DFT results

Q: What does DFT (r2SCAN) give for Cu_i–Mg_Hf in monoclinic HfO2 (charge -3)?
A: The Bader atomic charge at a single O site (distance to defect centre: 3.7 Å) is -1.35 e and the Bader atomic charge at a single O site (distance to defect centre: 4.1 Å) is -1.36 e.

Q: What does r2SCAN on r2SCAN+rVV10 geometries give for a surface O atom (bonded to H and Si, and to In of the adsorbate; donating an H bond to O; 0.1 Å below the adsorbate-free surface's top heavy atom) beside intact adsorbed InBr3 on silanol-terminated SiO2 (α-cristobalite, (101) face) with 4.9 single ≡Si–OH sites per nm² (coverage 0.61 per nm²)?
A: The ground-state Bader charge of O is -1.48 e and the atoms-in-molecules (AIM) charge on O with the core vacancy present and its charge counted is -0.91 e.

Q: What does r2SCAN on r2SCAN+rVV10 geometries give for an O atom (in HO2; bonded to H and O; donating an H bond to N) of reacted O2 (turned into HO2 (with H from the slab, on Si)) on β-Si3N4(0001) with 6.0 Si-H and 6.0 NH per nm² (coverage 0.67 per nm²) (remark: other products may be lower; less sure, as electrons probably drifted into a level that the hole pulls down)?
A: The atoms-in-molecules (AIM) charge on O with the core vacancy present and its charge counted is -0.42 e and the core-hole-induced increase in the adsorbate's Bader electron count (overestimates CT) is 0.42.

Q: What does r2SCAN on r2SCAN+rVV10 geometries give for an O atom (in CHO2; bonded to C, and to Sn of the surface; one of 2 alike) of reacted HCOOH (split into CHO2 (on Sn) and H (on O)) on pristine (110) facet of rutile-type SnO2 (coverage 0.78 per nm²) (remark: other products may be lower)?
A: The ground-state Bader charge of O is -1.21 e, the atoms-in-molecules (AIM) charge on O with the core vacancy present and its charge counted is -0.71 e and the core-hole-induced increase in the adsorbate's Bader electron count (overestimates CT) is 0.25.

Q: What does r2SCAN on r2SCAN+rVV10 geometries give for a surface O atom (bonded to 2 H and Ta; donating an H bond to O; 2.0 Å below the adsorbate-free surface's top heavy atom) beside reacted SiH2Cl2 (split into ClH2Si (on O) and Cl (on Ta)) on amorphous Ta2O5 with 4.7 OH per nm² (coverage 0.79 per nm²) (remark: one small patch, and a learned potential made the glass; the surface is metastable, as it has a lower form; other products may be lower)?
A: The ground-state Bader charge of O is -1.29 e and the atoms-in-molecules (AIM) charge on O with the core vacancy present and its charge counted is -0.83 e.

Q: What does r2SCAN on r2SCAN+rVV10 geometries give for an O atom (bonded to C and Sn, and to 2 Cu of the surface) of intact adsorbed Sn(OMe)4 on pristine copper (111) substrate (coverage 1.14 per nm²) (remark: partly dissociated, with a bond stretched by over 18%)?
A: The ground-state Bader charge of O is -1.17 e, the atoms-in-molecules (AIM) charge on O with the core vacancy present and its charge counted is -0.75 e and the core-hole-induced increase in the adsorbate's Bader electron count (overestimates CT) is 0.58.

Q: What does DFT (r2SCAN) give for N_O–Ga_Zr in monoclinic ZrO2 (No. 14) (charge +2, on the O site with 3 Zr at 2.05 to 2.16 Å)?
A: The Bader atomic charge at a single O site (distance to defect centre: 1.9 Å) is -0.88 e, the Bader atomic charge at a single O site (distance to defect centre: 2.0 Å) is -0.90 e, the average Bader charge of 2 O atoms 2.5 Å from the defect center is -1.35 e, the Bader atomic charge at a single Zr site (distance to defect centre: 2.7 Å) is 2.62 e, the average Bader charge of 2 O atoms 2.9 Å from the defect center is -1.35 e and the average Bader charge of 2 O atoms 3.1 Å from the defect center is -1.31 e.

Q: What does r2SCAN on r2SCAN+rVV10 geometries give for a surface O atom (bonded to 3 La, and to Al of the adsorbate; 0.7 Å below the adsorbate-free surface's top heavy atom) beside the adsorbed product of the step O-H* + AlMe2(OiPr) → O-AlMe(OiPr)* + CH4 on hydroxylated hexagonal La2O3(0001), with 10.0 OH per nm² (coverage 0.83 per nm²) (remark: one of several forms of this termination; the surface is metastable, as it has a lower form; the product may have lower forms)?
A: The ground-state Bader charge of O is -1.52 e.

Q: What does r2SCAN on r2SCAN+rVV10 geometries give for an O atom (bonded to C and Hf, and to Ru of the surface) of intact adsorbed Hf(MeCp)2Me(OMe) on Ru(0001) slab with an ordered (2×2) overlayer of O adatoms in threefold hcp positions (¼ monolayer) (coverage 0.57 per nm²) (remark: at best metastable, as a reacted form is lower)?
A: The ground-state Bader charge of O is -1.16 e, the atoms-in-molecules (AIM) charge on O with the core vacancy present and its charge counted is -0.73 e and the core-hole-induced increase in the adsorbate's Bader electron count (overestimates CT) is 0.48.

Q: What does r2SCAN on r2SCAN+rVV10 geometries give for an O atom (in a molecule with no bond to the surface; bonded to C; accepting 2 H bonds from O) of intact adsorbed butanal on hydroxylated α-Al2O3 (0001) facet with bridge-bonded OH at a surface concentration of 15.3/nm² (coverage 0.73 per nm²) (remark: less sure, as electrons probably drifted into a level that the hole pulls down)?
A: The atoms-in-molecules (AIM) charge on O with the core vacancy present and its charge counted is -0.70 e and the core-hole-induced increase in the adsorbate's Bader electron count (overestimates CT) is 0.29.

Q: What does DFT (r2SCAN) give for Si_Y–N_O in cubic Y2O3 (charge +2, on the Y site with 6 O at 2.25 to 2.33 Å)?
A: The Bader atomic charge at a single O site (distance to defect centre: 2.0 Å) is -1.02 e, the Bader atomic charge at a single O site (distance to defect centre: 2.4 Å) is -1.59 e, the Bader atomic charge at a single O site (distance to defect centre: 2.6 Å) is -1.58 e, the Bader atomic charge at a single O site (distance to defect centre: 2.7 Å) is -1.59 e, the Bader atomic charge at a single Y site (distance to defect centre: 2.8 Å) is 2.17 e and the Bader atomic charge at a single O site (distance to defect centre: 2.9 Å) is -1.42 e.

Q: What does DFT (r2SCAN) give for P on Si's site next to a vacancy of Zr in ZrSiO4 (I41/amd) (charge -3)?
A: The average Bader charge of 2 O atoms 1.4 Å from the defect center is -1.47 e, the average Bader charge of 2 O atoms 2.5 Å from the defect center is -1.44 e, the average Bader charge of 2 O atoms 2.8 Å from the defect center is -1.48 e, the average Bader charge of 2 O atoms 2.9 Å from the defect center is -1.43 e, the average Bader charge of 2 O atoms 3.9 Å from the defect center is -1.45 e and the average Bader charge of 2 Zr atoms 4.3 Å from the defect center is 2.73 e.

Task: estimate the r2SCAN on r2SCAN+rVV10 geometries result for a surface O atom (bonded to 3 W, and to Al of the adsorbate; 0.2 Å above the adsorbate-free surface's top heavy atom; one of 2 alike) beside the adsorbed product of the step AlMe3 → AlMe2* + Me* on W(110), with half a layer of O in threefold hollows (2×1) (coverage 0.88 per nm²) (remark: the product may have lower forms).
Answer: ground-state Bader charge of O -1.36 e, atoms-in-molecules (AIM) charge on O with the core vacancy present and its charge counted -0.88 e and max–min spread in initial-state O 1s chemical shifts among like atoms 0.15 eV

Task: estimate the r2SCAN on r2SCAN+rVV10 geometries result for an O atom (bonded to Si and Ti of the surface) of reacted SOCl2 (split into S (on Si and Ti), O (on Si and Ti) and 2 × Cl (on Ti)) on clean (001) face of TiSi2 in the C54 structure (coverage 0.64 per nm²) (remark: the thin slab distorts; the surface is metastable, as it has a lower form; other products may be lower).
Answer: ground-state Bader charge of O -1.42 e, atoms-in-molecules (AIM) charge on O with the core vacancy present and its charge counted -0.90 e and core-hole-induced increase in the adsorbate's Bader electron count (overestimates CT) 0.53

Q: What does DFT (r2SCAN) give for Y_Ti–Al_Ti in anatase TiO2 (No. 141) (charge 0)?
A: The Bader atomic charge at a single O site (distance to defect centre: 3.1 Å) is -1.20 e, the average Bader charge of 2 Ti atoms 3.5 Å from the defect center is 2.32 e, the Bader atomic charge at a single O site (distance to defect centre: 3.6 Å) is -1.31 e, the Bader atomic charge at a single O site (distance to defect centre: 4.1 Å) is -1.19 e and the Bader atomic charge at a single O site (distance to defect centre: 5.9 Å) is -1.12 e.

Q: What does r2SCAN on r2SCAN+rVV10 geometries give for an O atom (in OH; bonded to H, and to Ge of the surface) of reacted atomic O (turned into OH (with H from the slab, on Ge)) on H–Ge(100)(2×1) with one Ge–H bond per dimer atom (coverage 0.78 per nm²) (remark: other products may be lower)?
A: The ground-state Bader charge of O is -1.24 e, the atoms-in-molecules (AIM) charge on O with the core vacancy present and its charge counted is -0.76 e and the core-hole-induced increase in the adsorbate's Bader electron count (overestimates CT) is 0.33.